Computed values

polar orthorhombic (Pca21) ZrO2 with uncompensated vacancies on 3.12% of the O sites, (001) film at -2% biaxial strain, Zr32O62 cell, uniform polarization reversal with oxygen crossing the cation planes, through Pbcm | DFT-PBEsol (remark: not checked against measurements) | switching barrier: 103.7 meV per formula unit | energy of the reversed state relative to the start, with the dopants left in place: 2.4 meV per formula unit | spontaneous polarization (half the charge switched along c): 63.4 μC/cm²
aqueous oxidation of the Si-Si bond of Si(OH)-Si at a corner of a ten-atom cage cut from silicon and capped with H, as on a (111) face (a cluster model of silicon) by H2SO5, 3 further explicit waters, etchant at 1 mol/L, its parts already together, multistep oxidation | r2SCAN-D4/SMD//B3LYP-D4 (remark: this method missed its lab check; the change with temperature is unreliable) | log10 of the Eyring rate per bond in s⁻¹ (80 °C, 1 mol/L of preassociated etchant): 0.6 | log10 of the Eyring rate per bond in s⁻¹ (130 °C, 1 mol/L of preassociated etchant): 0.9
gaseous GeMe3(OSiH3), name: trimethyl(siloxy)germane | G0W0@ωB97X-D3(BJ)//ωB97X-D3(BJ) | binding energy of occupied level 1 (counted from the highest, with levels of like energy grouped): 10.4 eV | binding energy of occupied level 2 (counted from the highest, with levels of like energy grouped): 10.6 eV | binding energy of occupied level 3 (counted from the highest, with levels of like energy grouped): 11.6 eV | binding energy of occupied level 4 (counted from the highest, with levels of like energy grouped): 13.2 eV | binding energy of occupied level 5 (counted from the highest, with levels of like energy grouped): 13.4 eV | binding energy of occupied level 6 (counted from the highest, with levels of like energy grouped): 14.0 eV
A-La₂O₃, Sb substituting for La (Sb_La), charge -1, spin 1/2, about Cs symmetry, nucleus: La with 7 O at 2.36 to 2.79 Å, 3.48 Å from the atom with the most spin, mean of 2 alike | r2SCAN on HSE06 geometries (remark: this charge is never the stable one; the isotropic part lacks core polarization) | isotropic ¹³⁹La hyperfine coupling a: 8.00 MHz | axial ¹³⁹La hyperfine coupling b (A∥ = a + 2b): 4.82 MHz
H interstitial near the amorphous Al₂O₃/monolayer WSe₂ interface, 3.3 Å into the amorphous Al2O3 from interface 2, bonded to 1 O at charge +1, bonded to 2 Al at charge -1 | r2SCAN+rVV10 (remark: one site in one model; shallow levels aren't counted; includes a wider rearrangement of the stack) | stable charge with the Fermi level at the VBM of monolayer WSe2: 1 e | stable charge with the Fermi level at the CBM of monolayer WSe2: -1 e
ZrB2 in P6/mmm, Cl trapped at a vacancy of Zr, Cl next to 4 B and 2 Zr, including the vacancy's formation, Cl taken from Cl2 gas, removed Zr referred to the pure element | DFT-r2SCAN (remark: not checked against measurements) | solution energy (without zero-point energy): 9.05 eV | solution energy (with zero-point energy): 9.08 eV
an O vacancy near the interface of SiO2 on the polar faces of Al0.25Ga0.75N, 3.0 Å into the amorphous SiO2 from interface 1, the metal face, (0001), of Al0.25Ga0.75N against SiO2, total charge 0, reaction: Si-Si + a free H atom → Si• + H-Si, or a bridge of H | HISS (remark: one path at one site in one model; not checked against measurements) | forward barrier: 0.23 eV | reverse barrier: 0.82 eV | reaction energy (final less initial state): -0.58 eV
α-Al₂O₃ in R3̄c, No. 167, Ca-Zr pair (Ca_Al–Zr_Al), in its lowest form at each charge | DD-r2SCAN (remark: not checked against measurements) | transition level above valence band (+1/0): 1.64 eV | pressure coefficient of the transition level's height above the valence band (+1/0): -3 meV/GPa | pressure coefficient of the transition level's depth below the conduction band (+1/0): 54 meV/GPa
manganese interstitial in amorphous InGaZnO₄, charge +4, mean over cells' lowest sites | DFT-r2SCAN (remark: a learned potential made the glass) | Bader charge of Mn: 1.99 e | net spin moment: 3 μB
the reaction Ir(CH2CHCH2)2* + O* → Ir(CH2CHCH2)(CH2CHCH)* + OH* on Ir(111) | rev-vdW-DF2 | net Bader charge on the adsorbate in the transition state: -0.67 e | zero-point correction to the forward barrier: -0.15 eV
amorphous In-Zn oxide (In:Zn = 1:5), O atom (neighbours Zn at 1.93 Å (which has 4 O), Zn at 2.00 Å (4 O), In at 2.10 Å (5 O), Zn at 2.16 Å (5 O); 2.53 Å from the defect) at an O vacancy (charge +2; the missing O was bonded to 3 In and 2 Zn; nearest metals In at 2.5 Å, In at 2.5 Å, Zn at 2.5 Å, In at 2.6 Å and Zn at 2.7 Å), 1 eV broadening, energy scale calibrated to ZnO's measured peak | LAK with a full core hole on r2SCAN geometries (remark: such values missed their lab check; a learned potential made the glass) | onset of the O K-edge absorption (where the cross-section reaches 0.25 Mb): 531.69 eV | centroid of the O K-edge absorption (over 528 to 548 eV): 538.25 eV | peak energy of the O K-edge absorption (1st of 2 peaks): 535.2 eV | peak energy of the O K-edge absorption (2nd of 2 peaks): 536.7 eV
rhodium interstitial in amorphous SiBCN with 8% hydrogen, charge +1, mean over cells' lowest sites | DFT-r2SCAN (remark: the glass is a bond-switching model; the guest binds to a flaw of the glass in some cells; charge or spin leaves the guest in some cells; an electronic state is unsure) | Bader charge of Rh: -0.25 e | net spin moment: 0.0 μB
hydroxylated monoclinic ZrO₂(001) surface with a bridging OH density of 7.5 nm⁻², reaction O-H* + HfCl4 → O-HfCl3* + HCl (first ligand exchange), 1.07 nm² cell | HSE06-D3(BJ)//r2SCAN+rVV10 (remark: r2SCAN+rVV10 missed its lab check on barriers; a higher saddle may lie on the way; a lower path may exist; the saddle covers only a later part of the step; the saddle covers only part of the step) | reverse barrier (from the adsorbed products): 0.62 eV
the reaction CCHCC* → CHCC* + C* on Al/Cu-terminated θ-CuAl2(101) | harmonic transition-state theory on RPBE//rev-vdW-DF2 (remark: the surface itself rearranges) | log10 of the forward rate constant in s⁻¹ (200 °C): 3.3 | log10 of the forward rate constant in s⁻¹ (300 °C): 5.1 | log10 of the forward rate constant in s⁻¹ (400 °C): 6.4 | log10 of the backward rate constant in s⁻¹ (300 °C, per site at unit coverages): 3.1
polar orthorhombic (Pca21) ZrO₂ with Sr on 6.25% of the cation sites and Mo on 6.25% of the cation sites, stress-free, one quasi-random Zr28Sr2Mo2O64 cell, uniform polarization reversal through the tetragonal structure | HSE06 on r2SCAN+rVV10 geometries | calculated band gap (at the transition state): 3.4 eV
[Cu(Me-amd)]2/SiH(CH₃)₃ thermal ALD of Cu on Cu(111), doses: 10 Pa for 2 s then 100 Pa for 10 s, with 5 s purges, Me-amd: N,N'-dimethylacetamidinate | a mean-field microkinetic model on RPBE//rev-vdW-DF2 (worse than guessing on published processes) (remark: this model missed its lab check; the precursor already loosens a ligand as it lands; the model has no sink for the precursor's carbon, so any that stays limits growth; no growth of Cu; that may be false, as this functional puts deposition too far uphill) | net Cu growth per cycle (100 °C): 0.00 atoms/nm² | net Cu growth per cycle (200 °C): 0.00 atoms/nm² | net Cu growth per cycle (300 °C): 0.00 atoms/nm² | net Cu growth per cycle (400 °C): 0.12 atoms/nm²